Task: estimate the r2SCAN+rVV10//rev-vdW-DF2 result for the reaction Ru(EtCp)(dmpd)(g) + 10 O3(g) → Ru(s) + 14 CO2(g) + 8 H2(g) + 2 H2O(g) (dmpd: 2,4-dimethylpentadienyl) (remark: this method missed its lab check, putting depositions too far uphill).
Answer: electronic reaction energy -75.82 eV, reaction free energy with each gas at 1 bar (200 °C) -84.79 eV, reaction free energy with each gas at 1 bar (300 °C) -86.45 eV and reaction free energy with each gas at 1 bar (400 °C) -88.12 eV

Task: estimate the RPBE//rev-vdW-DF2 result for the reaction Ir(hfac)(CO)2(g) + 9/2 CH3CH2OH(g) → Ir(s) + 9/2 CH3CHO(g) + 3/2 C2H2(g) + 4 CO(g) + 1/2 H2(g) + 6 HF(g) (hfac: hexafluoroacetylacetonate) (remark: this method missed its lab check, putting depositions too far uphill).
Answer: electronic reaction energy 5.58 eV, reaction free energy with each gas at 1 bar (200 °C) -3.70 eV, reaction free energy with each gas at 1 bar (300 °C) -5.40 eV and reaction free energy with each gas at 1 bar (400 °C) -7.09 eV